DFT results

compound	space group	method	result
monoclinic AmCaBa2O6	P21/c, monoclinic	r2SCAN meta-GGA	effective density of states in the valence band at 300 K 6.4e+20 cm⁻³; energy offset ΔE to the next same-spin valence band 0.00 eV; separation of the valence-band edges of the two spin channels 0.76 eV
orthorhombic Zn3Rb2GeP4	C222, orthorhombic	HSE06 hybrid DFT	computed Eg 0.81 eV
Ti6RhP2	P-62m	r2SCAN meta-GGA	average QTAIM atomic volume of Ti 11.5 Å3; average QTAIM atomic volume of Rh 24.1 Å3; average QTAIM atomic volume of P 22.0 Å3
monoclinic C7H17NaO10	P21, monoclinic	r²SCAN+rVV10	electron effective mass along b 3.2 m₀; electron effective mass along the a axis 49 m₀
orthorhombic Ti2CaO4	Pmmn, orthorhombic	r²SCAN+U	a-axis hole effective mass 2.4 m₀; hole mass along the b-axis 23 m₀
Ni6ZnP3	Cmc21	r2SCAN meta-GGA	number of electrons in occupied 3d states per Ni atom 8.9; centroid of the occupied Ni 3d PDOS (EF = 0) -2.48 eV; number of electrons in occupied 3d states per Zn atom 10; centroid of the occupied Zn 3d PDOS (EF = 0) -7.49 eV; number of electrons in occupied 3p states per P atom 3.9; centroid of the occupied P 3p PDOS (EF = 0) -5.61 eV
monoclinic C9H11Cl3N6Pt	P21/m, monoclinic	r²SCAN+rVV10 shifted to the HSE06 gap	absorption threshold for vertical transitions at α = 1 μm⁻¹ 3.67 eV; computed blueshift of the absorption onset from the bandgap 0.03 eV; absorption threshold for vertical transitions at α = 10 μm⁻¹ 4.65 eV; α_direct at λ = 589 nm 0.00 per μm; ideal solar cell efficiency η (thickness L = 0.5 μm, direct absorption) 0.6 %
tetragonal AlInZnS4	I-4, tetragonal	r2SCAN meta-GGA	C11 63.8 GPa; C12 31.2 GPa; C13 37.5 GPa; C33 65.1 GPa; C44 37.2 GPa; C66 33.4 GPa